Simulation summary

With harmonic transition-state theory on optB88-vdW//rev-vdW-DF2, we obtain for the CH3CH2C(O)CHCHCHCH* + O* → CH3CH2C(O)CHCHCCH* + OH* step on the (110) surface of Mo (remark: the same calculation in rev-vdW-DF2 missed its lab check on barriers) a log10 of the forward rate constant in s⁻¹ at 200 °C, per site at unit coverages of -3.4, a log10 of the forward rate constant in s⁻¹ at 300 °C, per site at unit coverages of -0.5, a log10 of the forward rate constant in s⁻¹ at 400 °C, per site at unit coverages of 1.6 and a log10 of the site-normalized backward rate constant in s⁻¹ at unit coverages, 300 °C of 3.5. With harmonic transition-state theory on r2SCAN+rVV10//rev-vdW-DF2, we obtain for the reaction Ru(tmm)(CO)3* + O* → Ru(tmm)(CO)2* + CO2* on Ru(0001) (tmm: trimethylenemethane) (remark: the same calculation in rev-vdW-DF2 missed its lab check on barriers; only an estimate, as no saddle converged) a log10 of the forward rate constant in s⁻¹ at 200 °C, per site at unit coverages of -5.0, a log10 of the forward rate constant in s⁻¹ at 300 °C, per site at unit coverages of -1.9, a log10 of the forward rate constant in s⁻¹ at 400 °C, per site at unit coverages of 0.2 and a log10 of the site-normalized backward rate constant in s⁻¹ at unit coverages, 300 °C of 4.0.